Calculated properties

Calculations on cubic Tl$_3$SbCl$_6$ [No. 225] with PBE yield an atomic volume of 36.2 Å³/atom.